low-density a-InGaZnO4 model with ρ = 5.53 g·cm⁻³, O atom (bonded to 2 In and 1 Zn; 2.84 Å from the defect) at interstitial H (charge +1; as a hydroxyl; nearest metals Ga at 2.3 Å, Zn at 2.6 Å, Zn at 2.7 Å, Ga at 2.9 Å and In at 3.1 Å); r²SCAN (remark: such values missed their lab check; a learned potential made the glass); quadrupole coupling C_Q of ¹⁷O: 4.81 MHz; field-gradient asymmetry η: 0.46
amorphous SiO2 after drying, with exposed, strained Si and a free OH coverage of 1.4 per nm², reaction MoCl5 → MoCl4* + Cl* at a full inhibitor layer of aniline (bound by aniline → C6H6N* + H*; 1.4 per nm²), 1.45 nm² of surface per supercell; r2SCAN+rVV10 (remark: one patch of a glass that a learned potential made; the slab has a lower form); Bader charge of the reacting Si atom at the transition state: 3.24 e; Bader charge of the reacting O atom at the transition state: -1.47 e; Bader charge of the reacting Mo atom at the transition state: 2.12 e; Bader charge of the reacting Cl atom at the transition state: -0.69 e
gaseous CuCl(PH3), name: chloro(phosphine)copper; ωB97M-V//ωB97X-D3(BJ); Cu 4s share of the extra electron's orbital in the relaxed anion: 24 %; H 1s share of the extra electron's orbital in the relaxed anion: 23 %; P 3p share of the extra electron's orbital in the relaxed anion: 18 %; P 3s share of the extra electron's orbital in the relaxed anion: 6 %; share of the extra electron's orbital in the relaxed anion that lies outside the free atoms' occupied shells: 24 %; root-mean-square radius of the extra electron's orbital in the relaxed anion: 3.0 Å
interstitial O in amorphous In-Ga-O with an In/Ga atomic ratio of 3/1, where the defect of charge 0 is a peroxide species, first O coordinated to Ga at 1.96 Å and In at 2.20 Å, second to Ga at 1.88 Å and In at 2.56 Å, E_F at the bottom of the conduction band, with respect to 1/2 O2; r²SCAN (remark: a learned potential made the glass; not checked against measurements, and a related check on crystals missed; a single hole may be bound too weakly; one site in one model); formation energy (charge -1): 0.37 eV
gas-phase EI fragmentation pathway MoBr4 + e⁻ → MoBr3 + Br⁺ + 2e⁻; B2GP-PLYP-D3(BJ)//ωB97X-D3(BJ) (remark: not checked against measurements); thermochemical threshold energy at 0 K: 14.73 eV
zinc blende GaN with Zn on 4.17% of the cation sites and Ti on 4.17% of the cation sites, stress-free, one quasi-random Ga44Zn2Ti2N48 cell; r²SCAN (remark: not checked against measurements); energy relative to the wurtzite phase: 22.2 meV per formula unit
Br/Ge(100), coverage 9.4 Br nm⁻², adsorbed on the clean p(2×2) buckled-dimer reconstruction, reaction HBr(g) → Br(surface) + 1/2 H2(g), periodic surface cell, 1.28 nm² in area; HSE06//r2SCAN+rVV10 (remark: r2SCAN+rVV10 missed its lab check on metals; a rebuilt layer, which a real surface needn't reach); mean reaction energy (from zero up to this coverage): -0.79 eV
fluorinated anatase TiO2(101) at 10.3 F/nm², reaction Ti(CH3)4* → Ti vacancy + Ti(CH3)4(g) at a top Ti atom (originally bonded to 4 O and 2 F), periodic surface cell, 1.16 nm² in area; RPBE//r2SCAN+rVV10 (remark: not checked against measurements; a state may be metastable); desorption energy of the etch product: -0.20 eV
wurtzite GaN in P63mc, Ge on Ga's site next to interstitial N, charge 0, Cs symmetry, local vibrational mode: the 2nd highest of 5, mostly of atoms other than the defect's N; r²SCAN; isotope shift of the harmonic wavenumber (¹⁵N in place of ¹⁴N at the defect's N): -1.3 cm-1; isotope shift of the harmonic wavenumber (¹⁵N in place of ¹⁴N at an N 1.43 Å from the defect's N): -27.1 cm-1
the reaction hfac* + O* → CF3C(O)CC(CF3)O* + OH* on Ru(0001), hfac: hexafluoroacetylacetonate; rev-vdW-DF2 (remark: not checked against measurements); reaction energy (each species adsorbed separately): 0.75 eV
zinc-blende Ge0.5Si0.5, Si-site Cu, optimal growth conditions for doping, Cu at -0.1 eV and Si at 0 eV on a chemical-potential scale where the pure elements are 0; r2SCAN with HSE06 band edges (remark: the defect may not keep this charge in a larger cell; not checked against measurements); formation energy with Fermi level at valence band top (charge -3): 4.66 eV
HI/β-Mo2N(001) (mixed Mo/N termination); detailed balance with unit sticking on rev-vdW-DF2 (remark: this method missed its lab check on binding energies); log10 of the desorption rate constant in s⁻¹ (200 °C): 6.3; log10 of the desorption rate constant in s⁻¹ (300 °C): 7.8; log10 of the desorption rate constant in s⁻¹ (400 °C): 8.8
inward migration of nitrogen at the stepped (321) surface of molybdenum, 1.8 × 10¹⁴ N atoms/cm², from the preferred adsorption site to the preferred site up to 2.15 Å below the surface; RPBE + harmonic transition-state theory on rescaled rev-vdW-DF2 geometries and vibrations; log10 of the rate constant in s⁻¹ (200 °C): -13.2; log10 of the rate constant in s⁻¹ (300 °C): -8.6; log10 of the rate constant in s⁻¹ (400 °C): -5.4
polar orthorhombic (Pca21) Hf0.5Zr0.5O2 with Al on 6.25% of the cation sites, compensating vacancies on 1.56% of the O sites and uncompensated vacancies on 1.56% of the O sites, stress-free, one quasi-random Hf15Zr15Al2O62 cell, lowest unconstrained path found for polarization reversal in 32 formula units; r2SCAN+rVV10 (remark: not checked against measurements; the saddle is unconfirmed; a path that begins at a vacancy wasn't tried); switching barrier: 62.5 meV per formula unit
silicon-I, interstitial Ta, charge +2, spin 3/2, about Td symmetry, nucleus: Si with 4 Si at 2.35 to 2.44 Å and 1 Ta at 2.79 Å, 2.79 Å from the atom with the most spin, mean of 6 alike; HSE (remark: sensitive to the k-mesh); net spin on the atom (in its Voronoi cell): 0.139 electrons; net s spin on the atom (in its PAW sphere): 0.001 electrons; net p spin on the atom (in its PAW sphere): 0.041 electrons; net d spin on the atom (in its PAW sphere): 0.002 electrons
ZB gallium arsenide, interstitial N, charge 0, spin 1/2, about C2v symmetry, nucleus: N with 1 As at 1.78 Å and 2 Ga at 1.91 to 1.92 Å, part of the defect, 1.78 Å from the atom with the most spin; DD-PBE0 on HSE06 geometries; isotropic ¹⁴N hyperfine coupling a: 2.09 MHz; axial ¹⁴N hyperfine coupling b (A∥ = a + 2b): 3.91 MHz; quadrupole coupling eQVzz/h of ¹⁴N: -4.26 MHz; net spin on the atom (in its Voronoi cell): 0.068 electrons
cubic diamond (carbon), Mg substitutional, charge state +1, 3 unpaired electrons, free-carrier scattering neglected, defect concentration 1 × 10²⁰ cm⁻³; HSE06 (partly with r2SCAN force constants) + T-matrix and Boltzmann transport (remark: the same calculation in r2SCAN missed its lab check on dopants that give free carriers; leaves out scattering by the defect's spin or reorientation; from a small supercell, whose images affect the defect strongly); lattice thermal conductivity at 300 K (with only the defect's mass change): 1380 W/(m K); lattice thermal conductivity at 300 K (with only the defect's force-constant change): 714 W/(m K)
threefold-coordinated Si defect (bonded to three Si) to which F is added, near the interface of HfO2 on (001)-oriented Si, d = 0.6 Å into Si, interface 1: upper Si(001)/HfO2; HSE (remark: one site in one model; the site was built around H, so may be tight; a lower structure may be missing; not checked against measurements); binding energy (positive if bound) relative to interstitial F 7.9 Å into the Si (Fermi level at mid-gap of Si): 2.67 eV; binding energy (positive if bound) relative to interstitial F 7.9 Å into the Si (Fermi level at the CBM of Si): 2.45 eV
Cu in Fm-3m, cleavage on the (110) plane; r²SCAN (remark: this method missed its lab check; leaves out plastic flow and lattice trapping); Griffith mode-I fracture toughness (lowest over the crack front's directions): 0.75 MPa m^0.5; Griffith mode-I fracture toughness (highest over the crack front's directions): 0.86 MPa m^0.5
perovskite superlattice with SrTiO3 and CaZrO3 layered parallel to the (110) plane, 1 and 1 cation planes in turn, stress-free, space group Ccc2, pseudocubic axes a ≤ b; DFT-LDA (remark: not checked against measurements; omits the quantum motion that keeps real SrTiO3 non-polar); mean polar displacement of Ti along a: 0.000 Å; mean polar displacement of Ti along b: 0.000 Å; mean polar displacement of Ti along c: 0.225 Å
gas-phase protolysis Ru(EtCp)(dmpd) + N2H4 → Ru(NH2NH)(EtCp) + Hdmpd, Hdmpd: 2,4-dimethyl-1,3-pentadiene, dmpd: 2,4-dimethylpentadienyl; ωB97X-D3(BJ); activation entropy at 298 K and 1 bar (from separated reactants, singlet path): -176.9 J/(mol K); zero-point contribution to the activation enthalpy (from separated reactants, singlet path): -7.9 kJ/mol
the aqueous oxidation of the Ge-H bond of GeH(GeH3)2-H (a cluster model of germanium) by H2O2, 2 further explicit waters, etchant at 1 mol/L, one-step oxidation; B3LYP-D4/C-PCM (remark: this method missed its lab check; B3LYP-D4 and ωB97M-V disagree, so the saddle may be misplaced; ωB97M-V's barriers for Ge and SiGe are far above those from measured etch rates); Gibbs energy rise at 25 °C (between the two points that set ωB97M-V's barrier): 111.4 kJ/mol
O vacancy in a stack of orthorhombic Hf0.5Zr0.5O2 between TiN(111) electrodes, in orthorhombic Hf0.5Zr0.5O2, 4.4 Å from the outermost electrode plane at interface 1, site coordinated by 2 Hf and 1 Zr, 6.3×10¹³ cm⁻²; r²SCAN (remark: one site in one model; another form of the defect shifts it differently; the oxide holds a little charge at the Fermi level; only its sign was checked against measurements); shift of the electron barrier (positive if the effective work function rises): 0.14 eV
bare C54 TiSi2(001) surface, reaction Ru(chd)(CO)3 → Ru(chd)(CO)2* + CO* (with further changes of bonds; Ru(chd)(CO)3 = tricarbonyl(1,3-cyclohexadiene)ruthenium), surface cell area 1.57 nm², p = 10 Pa; transition-state theory on r2SCAN+rVV10 (remark: this method missed its lab check on sticking probabilities; includes a rearrangement of the surface; other bonds change too; the adsorbed molecule has a nearly broken bond; the slab has a lower form; with estimated vibrations); log10 of the net rate per site in s⁻¹, ignoring competing reactions (150 °C): 4.0; log10 of the net rate per site in s⁻¹, ignoring competing reactions (250 °C): 4.1; log10 of the net rate per site in s⁻¹, ignoring competing reactions (350 °C): 4.0; log10 of the net rate per site in s⁻¹, ignoring competing reactions (450 °C): 4.0
amorphous multicomponent oxide with In, Ga and Zn cations in a mole ratio of 2:1:1, O atom (bonded to 3 In and 1 Ga; 3.49 Å from the defect) at an O vacancy (charge 0; the missing O was bonded to 2 In and 1 Ga; nearest metals Ga at 1.6 Å, In at 1.7 Å, In at 2.2 Å, Zn at 3.8 Å and In at 3.9 Å); r²SCAN (remark: not checked against measurements; a learned potential made the glass; with the core hole its sign may differ); initial-state O 1s binding-energy shift (relative to its element's mean in the defect-free film): -0.10 eV; initial-state O 1s binding-energy shift (relative to the same atom without the defect): 0.25 eV
dissociative electron attachment to gas-phase C6F12O forming C2F5⁻ and (CF3)2CFCO, parent molecule: perfluoro(2-methyl-3-pentanone); B2GP-PLYP-D3(BJ)//ωB97X-D3(BJ) (remark: not checked against measurements); thermochemical threshold energy at 0 K: 1.37 eV
gas-phase dissociation GeMe3(CH2Ph)⁺ → GeMe2(CH2Ph) + CH3⁺; ωB97M-V//ωB97X-D3(BJ) (remark: not checked against measurements); dissociation energy at 0 K: 5.40 eV
Mo5Si3 in I4/mcm, (100) surface, outer planes as cut: Si2/Mo2/Mo2/Si2 at depths of 0.0/0.6/1.0/1.6 Å, axes: 9.7 × 9.7 × 4.9 Å; optB88-vdW//rev-vdW-DF2 (remark: not checked against measurements); work function: 4.75 eV
gaseous SiF2(SMe), name: difluoro(methanethiolato)silicon; binary-encounter-Bethe (BEB) theory on Hartree-Fock orbitals with an ωB97M-V threshold (remark: not checked against measurements); peak total electron-impact ionization cross section: 10.3 Å²; electron energy at the peak of the ionization cross section: 80 eV
the gas-phase dissociative ionization e⁻ + SiMe2Cl2 → SiMe2Cl⁺ + Cl + 2 e⁻; ωB97M-V//ωB97X-D3(BJ) (remark: not checked against measurements); thermochemical threshold energy at 0 K: 11.59 eV
yttrium aluminum garnet (YAG), Y-site Hf, optimal growth conditions for doping, Hf at -0.85 eV and Y at -2.16 eV on a chemical-potential scale where the pure elements are 0; r2SCAN with HSE06 band edges (remark: not checked against measurements); formation energy with Fermi level at valence band top (charge +1): -4.15 eV; formation energy with Fermi level at valence band top (charge -1): 7.67 eV; formation energy with Fermi level in mid gap: -1.03 eV
first intermediate in the aqueous cleavage of the Si-N bond of Si(NHSiH3)(OH)2-NHSiH3 (a cluster model of silicon nitride) by water, 3 further explicit waters, in pure water, associative path; at this point: adduct; B3LYP-D4/C-PCM; Si-N distance (bond to the leaving group): 1.802 Å